Computed values

| Crystal | System | Theory | Mean nearest-neighbor separation [Å] | Thickness d from the bottommost to the topmost atom [Å] | Separation between a replacement atom and the closest atom in the rest of the thin film [Å] |
|---|---|---|---|---|---|
| As2 O1 Sr4 | slab model of the (100) surface, about 7 Å thick (on the ordered crystal's own axes), with Ba for the outermost Sr | DFT (PBE) | 2.763 | 5.919 | 2.491 |